Computed values

Sr<sub>2</sub>Au<sub>2</sub>ZnSi<sub>5</sub> [Amm2, #38], uniaxially strained by +0.5% along [100] by DFT (r2SCAN) => lowest ω<sub>opt</sub>(Γ) (< 0 if imaginary) 70.36 cm⁻¹
PtAu<sub>2</sub>Zn [P4mm, #99], fixed NiAu<sub>2</sub>Zn cell by DFT (r2SCAN) => electrical resistivity at 300 K 4 uOhm cm
LiYSSe [R3m, #160] by DFT (PBEsol) => B<sub>0</sub> 48 GPa
K2ZnZrS4 [P2/m] by DFT (PBEsol) => volume 22 A^3/atom
BaMgCd [P-6m2, #187] by PET-OMAD-S (machine-learned potential) => volume 32 A^3/atom
GaTaO4 [F-43m] by DFT (PBEsol) => effective mass of electrons 0.79 m_e
Cu<sub>5</sub>Ge [R32, #155], (0001)-plane biaxial strain: +1.6% by SevenNet-0 (machine-learned potential) (remark: without LO-TO splitting) => highest-frequency Γ mode without LO–TO splitting 230 cm⁻¹
aluminum monosulfide [R-3m, #166] by rev-vdW-DF2 => calculated VBM–CBM gap 1.4 eV
Heusler MnCo<sub>2</sub>Ti [Fm-3m, #225] by DFT (r2SCAN) (remark: doubtful) => lowest ω<sub>opt</sub>(Γ) (< 0 if imaginary) 229.1 cm⁻¹
In<sub>3</sub>GaP<sub>2</sub>As<sub>2</sub> [Amm2, #38], under +2.25% shear between [100] and [010] by RS-DDH => calculated lowest direct bandgap 0.584 eV
MgNi [R-3m, #166] by PBEsol+SOC => mean density of states in a window of roughly ±0.2 eV centred on E<sub>F</sub> 0.749 states/eV per atom
Mg<sub>3</sub>ZnNi<sub>2</sub>In<sub>3</sub> [P-62m, #189] by r2SCAN+rVV10 => calculated VBM–CBM gap 0.0 eV
Li2RuCl6 [R-3] by r2SCAN+D3(BJ) => maximum local spin moment 1.413 Bohr magnetons
CuPt-type In<sub>0.5</sub>Al<sub>0.5</sub>P, at p = 4 GPa by r2SCAN+rVV10 => volume 22 A^3/atom
PdCo<sub>8</sub> [I4/mmm, #139], (001) biaxial strain, ε<sub>∥</sub> = +3%, ε<sub>⊥</sub> = 0 by optB88-vdW => mean density of states in a window of roughly ±0.2 eV centred on E<sub>F</sub> 1.231 states/eV per atom, spin polarization near the Fermi level -76.27 %, maximum local spin moment 1.713 Bohr magnetons
ordered Al<sub>2</sub>Se<sub>2.5</sub>S<sub>0.5</sub> [P1, #1] by r2SCAN+rVV10 => hole eff. mass (directional harmonic avg.) 1.149 m_e, enthalpy of mixing ΔH<sub>mix</sub> from the Cc end members Al<sub>2</sub>Se<sub>3</sub> and Al<sub>2</sub>S<sub>3</sub> 5.252 meV/atom